First-principles data

We ran rev-vdW-DF2 on atomic Br adsorbed on Mo/Si-terminated tetragonal MoSi2(110) and found that its nearest-neighbour Br_ads–Mo_surf distance is 2.55 Å.

We ran rev-vdW-DF2 on SiHBr3 adsorbed on the Mo(110) surface (remark: some starts fell apart, so it may be short-lived) and found that its nearest-neighbour Br_ads–Mo_surf distance is 2.76 Å, its maximum Br-Si bond length within the adsorbate is 2.30 Å and its intra-adsorbate Si–H bond length is 1.50 Å.

When atomic bromine adsorbed on Si-terminated Mo5Si3(110) is calculated with rev-vdW-DF2, the nearest-neighbour Br_ads–Mo_surf distance is 2.63 Å.

We ran rev-vdW-DF2 on CH3Br adsorbed on Si-terminated Mo3Si(110) and found that its nearest-neighbour Br_ads–Mo_surf distance is 2.77 Å, its intra-adsorbate C–H bond length is 1.09 Å and its intra-adsorbate C–Br bond length is 1.98 Å.